Simulation summary

Compound; Symmetry; Case; Method; Remark; Result
a-SiO2 (4.1 Si-CH3/nm²); -; reaction MoOCl4 → MoOCl3* + Cl* (opening one of the surface's Si-O bonds), cell footprint 1.45 nm²; r2SCAN+rVV10; "not checked against measurements; may include the release of crowding strain; one patch of a glass that a learned potential made; the slab may have a lower form"; reaction energy (from the separated reactants to the adsorbed products) 0.37 eV
adsorbed aluminum cluster of 3 atoms on clean monoclinic HfO2(-111); -; most stable three-dimensional or standing geometry; r2SCAN+rVV10; -; "shortest Al-Al distance within the cluster 2.53 Å; shortest distance to a surface O atom 1.85 Å; net Bader charge on the cluster 1.59 e; net Hirshfeld spin moment on the cluster 0.2 μB; adhesion energy against the free cluster frozen in this shape (positive if bound) 3.97 eV"
ordered Hf0.5Zr0.5O2; Pc; oxygen–hafnium divacancy (V_O–V_Hf), polar orthorhombic phase, Hf and Zr in alternate (001) planes, charge -3, spin 1/2, on the O site with 2 Hf and 1 Zr at a mean 2.11 Å, about C1 symmetry, nucleus: O with 2 Hf at 2.11 to 2.24 Å and 2 Zr at 2.13 to 2.28 Å, 2.28 Å from the atom with the most spin; r2SCAN on HSE06 geometries; in a test radical the isotropic part was over 25% off the all-electron value; "isotropic ¹⁷O hyperfine coupling a -17.1 MHz; axial ¹⁷O hyperfine coupling b (A∥ = a + 2b) -1.66 MHz"
adsorbed H atom on the W(110) surface; -; most favorable site, 1.8 H atoms nm⁻²; rev-vdW-DF2; -; "height of H above the clean surface's top atoms 1.11 Å; distance from H to the nearest W 1.93 Å; Bader charge of H -0.45 e"